SiO$_2$(101) (α-cristobalite, 4.9 single silanols/nm²), loss peak (mostly the C-H stretch of CH bonded to two C and Ru) in the infrared difference spectrum (after less before, reacting groups only, field normal to the surface, 20 cm-1 line width) of the step O-Ru(C5H5)(CO)2* + H2O → O-Ru(OH)(CO)2* + CpH (earlier: RuCpEt(CO)2 binds at O-H and loses Et as C2H6), computational cell 1.6 nm² in area
functional: r2SCAN+rVV10
remark: not checked against measurements; the product may have lower forms
I$_{IR}$ lost per cell (one line of equal height): 6.5 km/mol